First-principles data

Hf6 In1 Sb1 in Pm$\bar{3}$, Sb-site Bi (Bi$_{\mathrm{Sb}}$), site fraction 1/4
functional: HSE06
remark: doubtful: it includes the strain energy of another functional's geometry
substitutional energy: 0.8 eV

Cl2 H8 N4 Zn1 in C2/m, Cl-site Se (Se$_{\mathrm{Cl}}$), site fraction 1/6
functional: SevenNet-l3i5 (machine-learned potential)
substitutional energy: 2.2 eV

Ca1 Sn2 Y1 in P4/mmm, Sn-site Ge (Ge$_{\mathrm{Sn}}$), site fraction 1/16
functional: WC
remark: doubtful: it includes the strain energy of another functional's geometry
substitutional energy: 0.2 eV

Cu2 La4 O1 in I4/mmm, O-site S (S$_{\mathrm{O}}$), site fraction 1/5
functional: r2SCAN
substitutional energy: 2.7 eV